PET-MAD (a learned potential, unrelaxed) predicts that B for Si in plane 4 (site 2, with 4 Si as neighbours) at a contact of amorphous Pt0.50Si0.50 on Si, sample 1 has a segregation energy relative to the bulk of 0.0575 eV.

PET-MAD (a learned potential, unrelaxed) predicts that the boron dopant replacing silicon at site 1 of atomic plane 5 (coordinated by 4 Si) at the interface between silicon and amorphous Ti0.50Si0.50, sample 3 has a segregation energy relative to the bulk of -0.124 eV.

PET-MAD (a learned potential, unrelaxed) predicts that substitutional Sn on Si site 8 (9 Ti neighbors) in the amorphous Ti0.62Si0.38 contact film on Si (sample 4) has a segregation energy relative to the bulk of 0.176 eV.

PET-MAD (a learned potential, unrelaxed) gives Sb substituting for Ge in the amorphous Ti0.62(Si,Ge)0.38 contact film on Si0.5Ge0.5 (site 5, 7 Ti neighbors, sample 2) a segregation energy relative to the bulk of -1.37 eV.

r2SCAN (VASP, relaxed, spin orbit: False) predicts that sample 9 of silicon contacted by amorphous Ti0.50Si0.50 with the Si atom at site 2 of plane 2 (adjacent to 2 Ti and 4 Si) replaced by In has a segregation energy relative to the bulk of -1.27 eV, a change in electron Schottky barrier height of 0.126 eV and an added volume ΔV from the dopant of 8.16 Å3.

r2SCAN (VASP, relaxed) predicts that sample 2 of germanium contacted by amorphous Ti0.50Ge0.50 with the Ge atom at site 3 of plane 2 (adjacent to 1 Ti and 4 Ge) replaced by S has a segregation energy relative to the bulk of -1.82 eV, a change in electron Schottky barrier height of -0.254 eV and an added volume ΔV from the dopant of 3.52 Å3.

r2SCAN (VASP, relaxed) predicts that the antimony dopant replacing silicon at site 2 of atomic plane 2 (coordinated by 4 Si) at the interface between silicon and amorphous Ti0.50Si0.50, sample 10 has a segregation energy relative to the bulk of -0.624 eV, a change in electron Schottky barrier height of -0.250 eV and an added volume ΔV from the dopant of 7.43 Å3.

r2SCAN (VASP, relaxed) predicts that the As_Si defect at film site 8 of Si/a-Ti0.50Si0.50 interface sample 1 (coordination environment: 7 Ti, 1 Si) has a segregation energy relative to the bulk of -1.16 eV, a change in electron Schottky barrier height of 0.00882 eV and an added volume ΔV from the dopant of 2.35 Å3.

PET-MAD (a learned potential, unrelaxed) predicts that the Se_Si defect at film site 10 of Si/a-Ti0.50Si0.50 interface sample 8 (coordination environment: 7 Ti, 2 Si) has a segregation energy relative to the bulk of -1.15 eV.

PET-MAD (a learned potential, unrelaxed) predicts that S substituting for Ge in the film of an amorphous Ti0.50(Si,Ge)0.50 contact on Si0.5Ge0.5 (site 1, 5 Ti and 1 Ge neighbors, sample 13) has a segregation energy relative to the bulk of -2.24 eV.

r2SCAN (VASP, relaxed) predicts that substitutional Sn on Si site 1 (2 Ge and 2 Si neighbors) in layer 3 of the a-Ti0.50(Si,Ge)0.50/Si0.5Ge0.5 interface (sample 15) has a segregation energy relative to the bulk of 0.0417 eV, a change in electron Schottky barrier height of -0.0283 eV and an added volume ΔV from the dopant of 7.51 Å3.

PET-MAD (a learned potential, unrelaxed) gives the Ga-doped a-Ti0.33(Si,Ge)0.67/Si0.5Ge0.5 interface (sample 4, dopant on Si site 2 in layer 1, coordination 2 Ti + 2 Ge + 2 Si) a segregation energy relative to the bulk of -0.106 eV.